the aqueous cleavage of the Si-Si bond of Si(SiH3)2(OH)-SiH3 (a cluster model of silicon) by NH3, 3 further explicit waters, etchant at 1 mol/L, direct path with no adduct
functional: ωB97M-V/SMD//B3LYP-D4
remark: this method missed its lab check
Gibbs energy barrier at 25 °C (largest rise from the reactants or any minimum reached first): 117.5 kJ/mol
log10 of the Eyring rate per bond in s⁻¹ (25 °C, 1 mol/L of etchant): -7.8
log10 of the second-order Eyring rate constant per bond in L mol⁻¹ s⁻¹ (25 °C, dilute limit): -7.8

interstitial H at the coincidence interface of Si-terminated CoSi2(111) with N-terminated wurtzite AlN(000-1), one solute per 1.10 nm² of interface, lattice-matched at 9:13 surface cells with a 13.9° twist, mismatch strain of 0.7% and 0.7% taken up by AlN
functional: GGA-PBEsol
remark: the same calculation in r2SCAN missed its lab check; an idealized interface, with no sites tried inside the AlN; the conductor would break within itself first; includes a transfer of charge that parted faces wouldn't have
Rice-Wang change in the work of separation per solute atom (negative if embrittling) (solute on the AlN fracture surface): -2.32 eV

Si, point defect Al_i, [defect] = 1×10²⁰ cm⁻³, q = +1, ignoring scattering from mobile carriers
functional: r²SCAN + T-matrix and Boltzmann transport
remark: this method missed its lab check on dopants that give free carriers
mean phonon-defect scattering rate from the force-constant change alone (1 THz): 0.015 ns⁻¹
mean phonon-defect scattering rate from the force-constant change alone (1.5 THz): 0.080 ns⁻¹
mean phonon-defect scattering rate from the force-constant change alone (2 THz): 0.30 ns⁻¹
mean phonon-defect scattering rate from the force-constant change alone (3 THz): 4.0 ns⁻¹
mean phonon-defect scattering rate from the force-constant change alone (4 THz): 36 ns⁻¹
mean phonon-defect scattering rate from the force-constant change alone (6 THz): 42 ns⁻¹

parallel-stacked bilayer MoS2 at the midpoint of the sliding path from AbA BcB to AbA CaC, notation starts at the bottom, capitals mark anions, charge added by symmetric dual gating, carriers thermalized at 300 K, structure kept fixed
functional: r²SCAN+rVV10
remark: not checked against measurements
electronic free energy relative to AbA BcB stacking with 3×10¹³ electrons per cm²: 14.40 meV per unit cell

HN(CH3)2(ads) → N(CH3)2(ads) + H(ads) on hexagonal MoSi2(10-11) (Si termination)
functional: rev-vdW-DF2
N-H distance in the transition state (breaking bond): 1.44 Å
magnitude of the transition state's imaginary frequency (rigid slab): 1111 cm-1
net Bader charge on the adsorbate in the transition state: -0.59 e
zero-point correction to the forward barrier: -0.21 eV

Al5W (P6322), Cl on Al's site, the 2d Al site
functional: r²SCAN
remark: not checked against measurements
formation energy relative to that of Cl's most stable site (extreme Al-rich limit, where a native defect costs no energy): 1.55 eV
formation energy relative to that of Cl's most stable site (extreme W-rich limit, where a native defect costs no energy): 0.36 eV
formation energy relative to that of Cl's most stable site (chemical potentials midway between their two extremes): 0.36 eV

Ru(0001), with a full layer of H in fcc hollows, C atom (in C11H24HfN3, which has no bond to the surface; bonded to 3 H and N; 7.1 Å above the adsorbate-free surface's top heavy atom; one of 5 alike) of reacted HfCp(NMe2)3 (turned into C11H24HfN3 (with H from the slab, with no bond to the surface)), coverage 0.99 per nm²
functional: RPBE ΔSCF on r²SCAN+rVV10 geometries
remark: its lab check passed, but had no case like this; other products may be lower; the hole is probably overscreened in this small cell; a charge-transfer final state, so the main line may lie higher
core-level C 1s binding energy (from the Fermi level, calibrated to one measured line): 287.07 eV

gas-phase dissociation TaCl3(NMe2) → TaCl3 + NMe2
functional: PBE0-D3(BJ)//ωB97X-D3(BJ)
remark: not checked against measurements; a ground state's spin is unsure
bond dissociation energy at 0 K: 3.79 eV

gaseous Si(NMe2)3⁺, singlet, cation of: tris(dimethylamido)silicon
functional: ωB97X-D3(BJ)
Hirshfeld charge on the Si atom: 0.62 e
Hirshfeld charge on each dimethylamido ligand: 0.13 e

lone Cu adatom on the Ta-alloyed Co(0001) surface, with Ta in 25% of top-layer sites
functional: RPBE
remark: the added element's arrangement is assumed
distance to the nearest Co atom (at the easiest hop's saddle): 2.29 Å
height above the clean surface's outermost atom (at the easiest hop's saddle): 1.90 Å
Bader charge (at the easiest hop's saddle): -0.06 e
magnitude of its Hirshfeld spin moment (at the easiest hop's saddle): 0.00 μB

amorphous ternary oxide containing gallium and zinc in a mole ratio of 1 to 5, Zn atom (bonded to 4 O; 2.51 Å from the defect) (the higher in coupling of 2 such) at interstitial H (charge -1; as a hydroxyl; nearest metals Zn at 2.5 Å, Zn at 2.5 Å, Zn at 2.6 Å, Zn at 2.6 Å and Zn at 3.1 Å)
functional: r²SCAN
remark: such values missed their lab check; a learned potential made the glass; metals trap two of the electrons, and in HSE06 such forms are almost never as stable as charge +1; includes a lasting rearrangement of the glass; the sign means little, as η is near 1
quadrupole coupling C_Q of ⁶⁷Zn: 26.0 MHz
field-gradient asymmetry η: 0.90

isolated neutral P–Tc atom pair, most stable electronic state found, E = 0 for the dissociated atoms
functional: scalar-relativistic MP2
remark: not checked against measurements
interaction energy (0.2 Å apart): 11601.2 eV
interaction energy (0.25 Å apart): 7103.1 eV
interaction energy (0.3 Å apart): 4661.5 eV
interaction energy (0.35 Å apart): 3245.9 eV
interaction energy (0.4 Å apart): 2318.3 eV
interaction energy (0.45 Å apart): 1653.7 eV

cleavage of the Ge–O bond by HCl in water for the GeCl(OH)2-OGeH3 cluster model of GeO2, associative reaction path, 1 M etchant as a preformed complex, 3 added explicit waters
functional: PBE0-D3(BJ)/SMD//B3LYP-D4
remark: this method missed its lab check; the change with temperature is unreliable
log10 of the Eyring rate per bond in s⁻¹ (80 °C, 1 mol/L of preassociated etchant): 6.2

adlayer of TiCp on Al-terminated γ-TiAl(110), slab area 1.83 × 10⁻¹⁴ cm² per cell
functional: RPBE//rev-vdW-DF2
remark: not checked against measurements; the program warned about an electronic state
mean formation energy per adsorbate (0.5 per nm², against Ti(s), CH4(g) and H2(g)): 4.83 eV
mean formation energy per adsorbate (1.1 per nm², against Ti(s), CH4(g) and H2(g)): 4.86 eV
mean formation energy per adsorbate (1.6 per nm², against Ti(s), CH4(g) and H2(g)): 4.96 eV
mean formation energy per adsorbate (2.2 per nm², against Ti(s), CH4(g) and H2(g)): 5.00 eV
mean formation energy per adsorbate (3.3 per nm², against Ti(s), CH4(g) and H2(g)): 5.40 eV
mean formation energy per adsorbate (3.8 per nm², against Ti(s), CH4(g) and H2(g)): 5.58 eV

the reaction MoO(Cp)* → Mo(Cp)* + O* on Mo(110)
functional: optB88-vdW//rev-vdW-DF2
remark: this method puts whole depositions too far uphill
reaction energy (each species adsorbed separately): -0.06 eV

baddeleyite-type HfO2, point defect C_i
functional: G0W0 from r²SCAN + r²SCAN relaxation energies
remark: a lower state may be missing; a charge may not be stable; the host's gap may be too narrow; not converged with the cell's size; not checked against measurements
transition level above valence band (+2/+1): 3.66 eV
transition level above valence band (+1/0): 3.73 eV